Computed values

According to HSE06, a (100) slab of Ca3Ga2Ge4O14 [C2, monoclinic] (outermost layer O, subsurface Ca, from the bulk band edges) has a conduction band minimum below the vacuum level of 3.49 eV.